## amorphous Al2O3 with 7.2 OH per nm², surface Al atom (bonded to 5 O, and to O of the adsorbate; 1.9 Å below the adsorbate-free surface's top heavy atom) beside intact adsorbed benzaldehyde, coverage 0.90 per nm²
r2SCAN ΔSCF on r2SCAN+rVV10 geometries results
remark: its lab check passed, but had no case like this; one small patch, and a learned potential made the glass; the surface is metastable, as it has a lower form; its calibration, in a metal, may not carry over
EB(Al 2p3/2) (adsorbate-free surface E_vac = 0, calibrated to one experimental line): 79.99 eV